DFT results

When the Zr-Ir compound Zr2Ir (Fd-3m) is calculated with r2SCAN meta-GGA, the elongation of the equilibrium shape is 1, the flatness of the equilibrium shape is 1, the mean surface energy of the equilibrium shape is 1.84 J/m², the formation energy of a 5 nm particle is -0.409 eV per atom and the sphericity of the equilibrium shape is 0.98.
When yttrium aluminum selenide (Y4AlSe2) (Cmcm) is calculated with r2SCAN meta-GGA, the elongation of the equilibrium shape is 1.07, the flatness of the equilibrium shape is 1.026, the share of the equilibrium shape on its main form of face is 47 %, the mean surface energy of the equilibrium shape is 0.88 J/m², the formation energy of a 5 nm particle is -1.094 eV per atom and the sphericity of the equilibrium shape is 0.92.
When Rb2(OH)Br (P21/m) is calculated with r²SCAN+rVV10, the elongation of the equilibrium shape is 1.01, the flatness of the equilibrium shape is 1.146, the share of the equilibrium shape on its main form of face is 26 %, the mean surface energy of the equilibrium shape is 0.23 J/m², the formation energy of a 5 nm particle is -1.609 eV per atom and the sphericity of the equilibrium shape is 0.90.
We ran r²SCAN+rVV10 on RhPdPb4 (I422) and found that its elongation of the equilibrium shape is 1.09, its flatness of the equilibrium shape is 1, its share of the equilibrium shape on its main form of face is 30 %, its mean surface energy of the equilibrium shape is 0.78 J/m², its formation energy of a 5 nm particle is -0.030 eV per atom and its sphericity of the equilibrium shape is 0.98.
When Sc3Sn (P63/mmc) is calculated with r2SCAN meta-GGA, the elongation of the equilibrium shape is 1.036, the flatness of the equilibrium shape is 1, the mean surface energy of the equilibrium shape is 1.18 J/m², the formation energy of a 5 nm particle is -0.297 eV per atom and the sphericity of the equilibrium shape is 0.95.
We ran r2SCAN meta-GGA on the Hf-Au compound HfAu5 (C2/m) and found that its elongation of the equilibrium shape is 1.01, its flatness of the equilibrium shape is 1.29, its share of the equilibrium shape on its main form of face is 26 %, its mean surface energy of the equilibrium shape is 1.083 J/m², its formation energy of a 5 nm particle is -0.141 eV per atom and its sphericity of the equilibrium shape is 0.93.
We ran r2SCAN meta-GGA on the Zr-Fe compound ZrFe3 (P6_3/mmc) and found that its elongation of the equilibrium shape is 1, its flatness of the equilibrium shape is 1, its share of the equilibrium shape on its main form of face is 26 %, its mean surface energy of the equilibrium shape is 2.35 J/m², its formation energy of a 5 nm particle is 0.125 eV per atom and its sphericity of the equilibrium shape is 0.98.
When Er4PSe3 (Cmmm) is calculated with r2SCAN meta-GGA, the elongation of the equilibrium shape is 1.01, the flatness of the equilibrium shape is 1.008, the share of the equilibrium shape on its main form of face is 65 %, the mean surface energy of the equilibrium shape is 0.70 J/m², the formation energy of a 5 nm particle is -1.864 eV per atom and the sphericity of the equilibrium shape is 0.81.
We ran r2SCAN meta-GGA on yttrium gallium oxide (Y4Ga2O) (P2_1/m) and found that its elongation of the equilibrium shape is 1.07, its flatness of the equilibrium shape is 1.02, its share of the equilibrium shape on its main form of face is 19 %, its mean surface energy of the equilibrium shape is 1.078 J/m², its formation energy of a 5 nm particle is -1.119 eV per atom and its sphericity of the equilibrium shape is 0.94.
We ran r²SCAN+U on SmCrO3 (Pnma) and found that its elongation of the equilibrium shape is 1.02, its flatness of the equilibrium shape is 1.024, its mean surface energy of the equilibrium shape is 1.70 J/m², its formation energy of a 5 nm particle is -3.039 eV per atom and its sphericity of the equilibrium shape is 0.92.
When magnesium nickel silicide (MgNi3Si2) (C2/m) is calculated with r2SCAN meta-GGA, the elongation of the equilibrium shape is 1.02, the flatness of the equilibrium shape is 1.03, the share of the equilibrium shape on its main form of face is 35.6 %, the mean surface energy of the equilibrium shape is 1.54 J/m², the formation energy of a 5 nm particle is -0.282 eV per atom and the sphericity of the equilibrium shape is 0.93.
We ran r2SCAN meta-GGA on palladium thallium arsenide (PdTl2As) (R3m) and found that its elongation of the equilibrium shape is 1, its flatness of the equilibrium shape is 3.86, its share of the equilibrium shape on its main form of face is 64 %, its mean surface energy of the equilibrium shape is 0.266 J/m² and its formation energy of a 5 nm particle is -0.110 eV per atom.
When the Ca-Sc-Bi compound CaScBi (I4/mmm) is calculated with r²SCAN+rVV10, the elongation of the equilibrium shape is 1, the flatness of the equilibrium shape is 1.483, the share of the equilibrium shape on its main form of face is 52 %, the mean surface energy of the equilibrium shape is 0.74 J/m², the formation energy of a 5 nm particle is -0.655 eV per atom and the sphericity of the equilibrium shape is 0.88.
When the Zr-Ag compound Zr2Ag (I4/mmm) is calculated with r²SCAN+rVV10, the elongation of the equilibrium shape is 1, the flatness of the equilibrium shape is 1.18, the share of the equilibrium shape on its main form of face is 38 %, the mean surface energy of the equilibrium shape is 1.90 J/m², the formation energy of a 5 nm particle is 0.217 eV per atom and the sphericity of the equilibrium shape is 0.96.
We ran r²SCAN+rVV10 on bismuth indium oxide (BiInO4) (Cmmm) and found that its elongation of the equilibrium shape is 1.29, its flatness of the equilibrium shape is 1.2, its share of the equilibrium shape on its main form of face is 51 %, its mean surface energy of the equilibrium shape is 1.07 J/m², its formation energy of a 5 nm particle is -1.246 eV per atom and its sphericity of the equilibrium shape is 0.88.
We ran r²SCAN+rVV10 on chalcopyrite copper gallium telluride (I-42d) and found that its elongation of the equilibrium shape is 1.108, its flatness of the equilibrium shape is 1, its share of the equilibrium shape on its main form of face is 53 %, its mean surface energy of the equilibrium shape is 0.53 J/m², its formation energy of a 5 nm particle is -0.204 eV per atom and its sphericity of the equilibrium shape is 0.92.
We ran r²SCAN+rVV10 on Ca3Bi2O (Cmcm) and found that its elongation of the equilibrium shape is 1.08, its flatness of the equilibrium shape is 1.133, its share of the equilibrium shape on its main form of face is 26 %, its mean surface energy of the equilibrium shape is 0.72 J/m², its formation energy of a 5 nm particle is -1.543 eV per atom and its sphericity of the equilibrium shape is 0.94.
We ran r²SCAN+rVV10 on ordered Cd0.5Zn0.5Te (P-4m2) and found that its elongation of the equilibrium shape is 1, its flatness of the equilibrium shape is 1.02, its share of the equilibrium shape on its main form of face is 66 %, its mean surface energy of the equilibrium shape is 0.40 J/m², its formation energy of a 5 nm particle is -0.412 eV per atom and its sphericity of the equilibrium shape is 0.91.
When Th2Ga (I4/mcm) is calculated with r²SCAN+rVV10, the elongation of the equilibrium shape is 1, the flatness of the equilibrium shape is 1.04, the mean surface energy of the equilibrium shape is 1.46 J/m², the formation energy of a 5 nm particle is -0.100 eV per atom, the sphericity of the equilibrium shape is 0.97 and the share of the equilibrium shape on {001} is 1.3 %.
We ran r²SCAN+rVV10 on Lu2B4O9 (P-1) and found that its elongation of the equilibrium shape is 1.079, its flatness of the equilibrium shape is 1.22, its share of the equilibrium shape on its main form of face is 23 %, its mean surface energy of the equilibrium shape is 1.18 J/m², its formation energy of a 5 nm particle is -3.031 eV per atom and its sphericity of the equilibrium shape is 0.90.
We ran r2SCAN meta-GGA on MnAl2Si (P63/mmc) and found that its elongation of the equilibrium shape is 1.09, its flatness of the equilibrium shape is 1, its share of the equilibrium shape on its main form of face is 41 %, its mean surface energy of the equilibrium shape is 1.50 J/m², its formation energy of a 5 nm particle is -0.026 eV per atom and its sphericity of the equilibrium shape is 0.97.
We ran r²SCAN+rVV10 on TlSb (P63mc) (remark: with most of the surface rearranged) and found that its elongation of the equilibrium shape is 1.24, its flatness of the equilibrium shape is 1, its mean surface energy of the equilibrium shape is 0.366 J/m², its formation energy of a 5 nm particle is 0.253 eV per atom and its sphericity of the equilibrium shape is 0.96.
When TbAsS (Pnma) is calculated with r2SCAN meta-GGA, the elongation of the equilibrium shape is 1.09, the flatness of the equilibrium shape is 1.214, the share of the equilibrium shape on its main form of face is 51 %, the mean surface energy of the equilibrium shape is 0.73 J/m², the formation energy of a 5 nm particle is -1.691 eV per atom and the sphericity of the equilibrium shape is 0.90.
When calcium silver oxide (CaAg2O4) (I4_1/a) is calculated with r²SCAN+U, the elongation of the equilibrium shape is 1.12, the flatness of the equilibrium shape is 1, the mean surface energy of the equilibrium shape is 1.26 J/m², the formation energy of a 5 nm particle is -1.067 eV per atom, the sphericity of the equilibrium shape is 0.92 and the share of the equilibrium shape on {001} is 7.7 %.
When spinel Ni2CoO4 (Fd-3m) is calculated with r2SCAN meta-GGA, the elongation of the equilibrium shape is 1, the flatness of the equilibrium shape is 1, the mean surface energy of the equilibrium shape is 1.482 J/m², the formation energy of a 5 nm particle is -1.123 eV per atom and the sphericity of the equilibrium shape is 0.96.
We ran r2SCAN meta-GGA on CoAl6Si2 (P-62m) and found that its elongation of the equilibrium shape is 1.25, its flatness of the equilibrium shape is 1, its share of the equilibrium shape on its main form of face is 52 %, its mean surface energy of the equilibrium shape is 1.035 J/m², its formation energy of a 5 nm particle is 0.025 eV per atom and its sphericity of the equilibrium shape is 0.94.
When SrSi4O9 (P-6c2) is calculated with r2SCAN meta-GGA (remark: with most of the surface rearranged), the elongation of the equilibrium shape is 1, the mean surface energy of the equilibrium shape is 1.355 J/m² and the formation energy of a 5 nm particle is -2.943 eV per atom.
We ran r²SCAN+rVV10 on the Y-Al-Bi compound Y5Al2Bi (I4/mcm) and found that its elongation of the equilibrium shape is 1, its flatness of the equilibrium shape is 1.24, its share of the equilibrium shape on its main form of face is 20 %, its mean surface energy of the equilibrium shape is 1.20 J/m², its formation energy of a 5 nm particle is -0.301 eV per atom and its sphericity of the equilibrium shape is 0.96.
When the Th-Fe compound ThFe5 (P6/mmm) is calculated with r2SCAN meta-GGA, the elongation of the equilibrium shape is 1.14, the flatness of the equilibrium shape is 1, the share of the equilibrium shape on its main form of face is 33 %, the mean surface energy of the equilibrium shape is 1.977 J/m², the formation energy of a 5 nm particle is 0.251 eV per atom and the sphericity of the equilibrium shape is 0.97.
When RbC4O3N2H4I (P2_1/c) is calculated with r2SCAN meta-GGA, the elongation of the equilibrium shape is 1.262, the flatness of the equilibrium shape is 1.67, the share of the equilibrium shape on its main form of face is 30 % and the formation energy of a 5 nm particle is -0.716 eV per atom.
When praseodymium nickel antimonide (Pr12Ni6Sb) (Im-3) is calculated with r²SCAN+rVV10, the elongation of the equilibrium shape is 1, the flatness of the equilibrium shape is 1, the mean surface energy of the equilibrium shape is 1.06 J/m², the formation energy of a 5 nm particle is -0.080 eV per atom, the sphericity of the equilibrium shape is 0.97 and the share of the equilibrium shape on {100} is 10.7 %.
We ran r2SCAN meta-GGA on HfTa4Mo5 (P4/mmm) and found that its elongation of the equilibrium shape is 1, its flatness of the equilibrium shape is 1.07, its mean surface energy of the equilibrium shape is 2.75 J/m², its formation energy of a 5 nm particle is 0.225 eV per atom and its sphericity of the equilibrium shape is 0.95.